Computed values

silver copper aluminum telluride (Ag2CuAlTe4) (I-4) by r2SCAN+rVV10 → plasma energy 3.13 eV, Fermi-surface rms average of v_F 3.65 ×10⁵ m/s, product of resistivity and mean free path 21.0 ×10⁻¹⁶ Ω m², smallest intraband plasma frequency 3.12 eV, largest principal value of ω_p 3.14 eV, product of resistivity and electron mean free path along the most favourable axis 20.1 ×10⁻¹⁶ Ω m²